Calculated properties

| formula | symmetry | case | functional | calculated Eg^dir [eV] |
|---|---|---|---|---|
| monoclinic FePSe | P21/c | +1.5% uniaxial strain along [001] | DFT (LDA) | 0.612 |